First-principles data

compound & symmetry & case & theory & density of states within about 0.2 eV of the Fermi level [states/eV per atom] \\
\hline
Td-WTe$_2$ & - & nanosheet, 1-layer & rev-vdW-DF2 & 0.172 \\
monoclinic Mo3 Re1 S8 & #8 & nanosheet, 1-layer & optB86b-vdW & 0.286 \\